## tetragonal PuCuAsO [P4/nmm, tetragonal]
r2SCAN results
formation energy: -1.80 eV per atom